Simulation summary

When Sb_Si in rhombohedral Mo3 Si2 V3 (R32, #155) (site fraction 1/8) is calculated with HSE06, the substitution energy is 1.54 eV.
We ran GAM on Pt_Ge in rutile GeO2 (site fraction 1/8) and found that its substitution energy is 3.85 eV.
We ran r2SCAN on I_Te (site 2 of 2) in monoclinic Nb2 Te1 (C2/m, #12) (site fraction 1/12) and found that its substitution energy is 1.07 eV.
We ran r2SCAN+rVV10 on Pb substituting for Rh in L12 TaRh3 (Pm-3m) (1 in 24) and found that its substitution energy is 1.88 eV.
We ran LDA on Cd_Tl in rhombohedral Br6 Tl2 Zr1 (R-3, #148) (site fraction 1/8) (remark: doubtful: it includes the strain energy of another functional's geometry) and found that its substitution energy is 1.61 eV.
When As_P in tetragonal Ag1 Cu1 P1 S4 (I-4, #82) (site fraction 1/5) is calculated with HSE06 (remark: doubtful: it includes the strain energy of another functional's geometry), the substitution energy is 1.07 eV.
We ran vdW-DF2 on P_Se in rhombohedral Hg2 Se1 Te3 Zn2 (R3m, #160) (site fraction 1/4) and found that its substitution energy is 1.15 eV.
When Ge_Sn (site 1 of 3) in trigonal C2 Si11 Sn3 (P3m1, #156) (site fraction 1/9) is calculated with PBEsol, the substitution energy is -0.82 eV.
We ran HSE06 on Bi_Cu in L12 PdCu3 (Pm-3m, #221) (site fraction 1/24) (remark: doubtful: it includes the strain energy of another functional's geometry) and found that its substitution energy is -0.12 eV.
We ran PBEsol on Co_Ni in rhombohedral Ir1 Ni3 Si4 (R3, #146) (site fraction 1/12) and found that its substitution energy is -0.49 eV.
When Ag_Zn in cubic Al1 Y2 Zn1 (Fm-3m, #225) (site fraction 1/8) is calculated with vdW-DF3-opt1 (remark: doubtful: it includes the strain energy of another functional's geometry), the substitution energy is 0.16 eV.
We ran r2SCAN on a substitutional vanadium impurity at the Zr site (12-fold site) in tetragonal Te4 Zr5 (I4/m, #87) (site fraction 1/15) and found that its substitution energy is 1.13 eV.